Calculated properties

compound & symmetry & case & measured & theory & remark & result \\
\hline
ScZr5Zn4 & P4/mmm & (110) surface, 4.6 Å film & - & PET-MAD-S 1.6 (machine-learned potential) & - & surface formation energy 1.72 J/m^2 \\
cubic Laves phase Co$_{2}$Zr & - & substitutional hafnium on the zirconium site, 1 in 8 & - & PBEsol & - & substitutional energy -0.11 eV \\
Mo$_{3}$Ta$_{5}$ & I4mm & substitutional zirconium on the tantalum site (site 1 of 4), 1 in 20 & - & TM & doubtful: it includes the strain energy of another functional's geometry & substitutional energy 0.63 eV \\
Sr2Sc2Bi2S & I4/mmm & (100) surface, 12.2 Å film & - & PBEsol & - & WF 3.00 eV \\
At$_{3}$La & - & substitutional iodine on the astatine site (2-fold site) in a sheet, 1 in 24 & - & HSE06 & doubtful: it includes the strain energy of another functional's geometry & substitutional energy 0.11 eV \\
AgS$_{2}$Sb & P2/c & (001) surface, 10.8 Å film & bulk AgS2Sb (phase not stated): band gap 1.72 eV & PBEsol & - & calculated E$_{g}$ 1.10 eV \\
2H-SZn & - & substitutional silver on the zinc site, 1 in 18 & - & HSE06 & doubtful & net spin magnetization integrated over the cell 1 μ_B \\
ordered Na$_{0.5}$Li$_{0.5}$BaH$_{3}$ & P4/mmm & substitutional calcium on the sodium site, 1 in 4 & - & LDA & doubtful & net spin magnetization integrated over the cell 0.000 μ_B; maximum spin magnetic moment on a single atom 0.000 μ_B \\
CoRh$_{8}$ & I4/mmm & (001) surface, 7.5 Å film & - & HISS & not the ground state; doubtful & WF 4.28 eV \\
Cu3Au-type Cu$_{3}$Pt & - & substitutional ruthenium on the platinum site, 1 in 8 & - & PBEsol+DMFT & - & largest local d moment surviving at long times in the paramagnet 0.628 μ_B; largest instantaneous d-shell moment m$_{inst}$ 1.557 μ_B \\
RhPt4Al5 & P4/m & (101) surface, 8.5 Å film & - & r2SCAN+SOC & doubtful: it includes the strain energy of another functional's geometry & surface formation energy 1.61 J/m^2 \\
HfZr2Zn3 & P4/mmm & - & - & SOGGA & - & calculated E$_{g}$ 0.00 eV \\
HfZrCS & P-6m2 & Se substituting for S (next to 6 Hf), 1 in 8 & - & LDA & - & electronic DOS in a window of about ±0.4 eV centered on the Fermi energy 0.223 states/eV per atom \\
Ag$_{4}$Al$_{3}$ & Immm & (100) surface, 7.6 Å film & - & WC & - & electronic DOS in a window of about ±0.2 eV centered on the Fermi energy 0.309 states/eV per atom \\
Al$_{2}$Se$_{3}$ & I4$_{1}$md & neutral missing selenium atom (2-fold site), 30-atom cell & undoped Al2Se3 (defect wurtzite, P63mc): band gap 3.1 eV (300 K) & HSE06 & - & calculated width of the largest electronic gap close to E$_{F}$ 1.553 eV; calculated gap between the highest occupied and lowest unoccupied levels 1.553 eV \\
CIrV$_{2}$ & R3m & (11-20) surface, 4.2 Å film & - & PBEsol+DMFT & - & largest local d moment surviving at long times in the paramagnet 0.243 μ_B; largest instantaneous d-shell moment m$_{inst}$ 1.815 μ_B; quasiparticle mass enhancement 1/Z 1.119 \\
Sn2Ge3SeTe4 & R3m & (11-20) surface, 8.7 Å film & - & HSE06 & - & mean nearest-neighbour (NN) spacing 2.774 angstrom; film thickness measured between the outermost atomic centers 6.478 angstrom; minimum interatomic distance 2.685 angstrom \\
Au$_{2}$Ga$_{2}$Y & P4/nmm & (100) surface, 4.3 Å film & - & r2SCAN & doubtful: the cells may differ in a second way, such as a distortion that only some of them made, so their differences needn't come from the stated change & surface formation energy 1.05 J/m^2 \\
Al$_{3}$CuNi & P3m1 & - & - & HSE06 & - & electronic DOS in a window of about ±0.4 eV centered on the Fermi energy 0.156 states/eV per atom \\
cubic BP & - & substitutional chromium on the boron site, 1 in 27 & - & PET-OMat-S (machine-learned potential) & - & substitutional energy 3.46 eV \\
Li$_{6}$O$_{6}$U & R-3m & (10-11) surface, 15.5 Å film & - & HSEsol & - & IP 5.78 eV \\
In$_{3}$Zn$_{2}$ & P6$_{3}$/mmc & substitutional aluminum on the indium site (10-fold site), 1 in 18 & - & PBEsol & - & substitutional energy 0.23 eV \\
alpha-CaF$_{2}$ & - & substitutional zirconium on the calcium site, 1 in 8 & undoped CaF2 (fluorite, Fm-3m): band gap 12.2 eV (low temperature) & r2SCAN & - & calculated width of the largest electronic gap close to E$_{F}$ 6.794 eV; calculated gap between the highest occupied and lowest unoccupied levels 0.970 eV \\
Cr2NiB2 & Immm & (010) surface, 10.8 Å film & - & MACE-MPA-0 (machine-learned potential) & - & surface formation energy 3.15 J/m^2 \\